compound; symmetry; system; method; electron work function [eV]
ordered WGe0.5Si1.5 (010) surface; P2_1/m; 9.1 Å film; PBEsol; 4.47